Calculated properties

Me2NH/Ta(110) (clean surface) (not dissociated, surface concentration 0.81E14 cm-2) was studied in rev-vdW-DF2 (remark: the same calculation in r2SCAN+rVV10 missed its lab check), where its adsorption energy (negative if bound) equals -1.23 eV.
Within PBE0-D3(BJ), the gas-phase reaction ZrCp(NMe2)3 + H2O → Zr(NMe2)3(OH) + CpH (remark: not checked against measurements; the barrier from the reactants' complex may be much higher) is found to have an activation enthalpy at 298 K (one step, from separated reactants) of 69.8 kJ/mol and an activation entropy at 298 K and 1 bar (one step, from separated reactants) of -151 J/(mol K).
Within ωB97M-V//ωB97X-D3(BJ), the initial complex of NbF5 with SiH(CH3)3 on the gas-phase ligand-exchange pathway to NbHF4 + SiF(CH3)3 (S = 0) (remark: not checked against measurements) is found to have an enthalpy at 298 K relative to the separated reactants of -36.6 kJ/mol.
Within transition-state theory on rev-vdW-DF2//r²SCAN+rVV10, the reaction [C4H9S]* + Ru(EtCp)2 → EtCp* + [C4H9S]Ru(EtCp) (Ru(EtCp)2 = bis(ethylcyclopentadienyl)ruthenium) at a full inhibitor layer of butanethiol (bound by BuSH + OH* → C4H9S* + H2O; 5.2 per nm²) on amorphous InGaZnO4 with 6.9 OH per nm² (1.16 nm² cell, gas at 10 Pa) (remark: not checked against measurements; from a constrained structure, not a true saddle; one patch of a glass that a learned potential made; the slab has a lower form; with estimated vibrations) is found to have a Arrhenius activation energy of the reaction from the adsorbed state (250 °C) of 3.30 eV, a log10 of the rate constant of the reaction from the adsorbed state in s⁻¹ (250 °C) of -19.1 and a log10 of the reaction probability per collision (250 °C) of -32.4.